Compound  Case  Method  Remark  Mean Bader charge before the modification (surface Mo bonded to 2 F of the added atoms) [e]  Mean Bader charge after the modification (surface Mo bonded to 2 F of the added atoms) [e]  Mean length of the intact back bonds to Mo, O before the modification (surface Mo bonded to 2 F of the added atoms) [Å]  Mean length of the intact back bonds to Mo, O after the modification (surface Mo bonded to 2 F of the added atoms) [Å]
(110) face of Mo carrying half a monolayer of O adatoms in threefold hollows with 2×1 periodicity, following adsorptive uptake of 14.3 F per nm²  A = 1.12 nm² per surface cell  r2SCAN+rVV10  a rebuilt layer, which a real surface needn't reach  0.37  0.99  2.657  2.694